Calculated properties

Crystal; Space group; Case; Method; Result
CsTlAgTe2; C2/m, monoclinic; -; r2SCAN+rVV10; "field gradient Vzz (Cs) -3.95 ×10²¹ V/m²; field gradient's asymmetry (Cs) 0.73; quadrupole coupling size (Cs) 0.328 MHz; highest NQR line (Cs) 0.066 MHz; field gradient Vzz (Tl) 24.7 ×10²¹ V/m²; field gradient's asymmetry (Tl) 0.07"
CoP3; Im-3, cubic; -; HSE06+SOC; mean electron effective mass 0.47 m_e
Tl2MoI4Cl2; P-1; -; r2SCAN+U+rVV10; "nearest neighbours (Mo–Cl) 2.45 Å; nearest neighbours (Mo–I) 2.82 Å; nearest neighbours (Tl–Cl) 3.09 Å"
Sr2GeTe4; Ama2, orthorhombic; -; r2SCAN+rVV10 shifted to the HSE06 gap; "refractive index at 589 nm (along a) 3.35; refractive index at 589 nm (along b) 3.25; refractive index at 589 nm (along c) 3.43"
X1-Nd2SiO5; -; -; r²SCAN; "elastic constant (C11) 197 GPa; elastic constant (C12) 89.6 GPa; elastic constant (C13) 107 GPa; elastic constant (C22) 103 GPa; elastic constant (C23) 110 GPa; elastic constant (C33) 262 GPa"
LiYbNb2O6F; I-4m2; -; HSE06; theoretical band gap 0.17 eV
Ba3ScTi2O9; P-3m1; -; r²SCAN; net magnetic moment 0.07 μB/atom
TbMnSi; P4/nmm, tetragonal; -; r²SCAN; "absorption of a small sphere in water (400 to 700 nm) 15 μm²/μm³; absorption of a small sphere in water (700 to 1350 nm) 4.4 μm²/μm³"
In2Sn; Fm-3m, cubic; Mössbauer hyperfine parameters of 119Sn; r²SCAN; "isomer shift against CaSnO3 or SnO2 (Sn) 2.30 mm/s; quadrupole splitting (Sn) 0.00 mm/s"
LaPt5Ge2; Immm, orthorhombic; -; r²SCAN; "absorption of a small sphere in water (400 to 700 nm) 16 μm²/μm³; absorption of a small sphere in water (700 to 1350 nm) 5.3 μm²/μm³"
LaCoRuGe2; I-4m2; -; HSE06; theoretical band gap 0.00 eV
ZrFeZn; Imma; -; r²SCAN; "absorption of a small sphere in water (400 to 700 nm) 16 μm²/μm³; absorption of a small sphere in water (700 to 1350 nm) 5.1 μm²/μm³"